Formula  System  Method  Remark  Change from the bulk in the spacing between cation layers 7 and 8 (counted from the polarization's positive face) [%]
freestanding Hf₀.₅Zr₀.₅O₂ membrane with (101) faces and 8 cation layers, derived from the polar oIII polymorph (Pca2_1)  polarized along c, alternating planes of hafnium and zirconium, 1 oxygen per 37 Å² of each face exchanged for 2 chlorine apiece  r²SCAN+rVV10  not checked against measurements; it may have no barrier to the lower form; only metastable  -8.1